r2SCAN run on ZrHfMg2N4 [P2/m] finished: calculated band gap = 1.52 eV
r2SCAN run on NbMoCN [P2_1/m], lattice parameters set to TiNbCN values finished: mean distance to the nearest neighbour = 2.132 Å, mean distance from the Mo site to its 6 nearest neighbours = 2.188 Å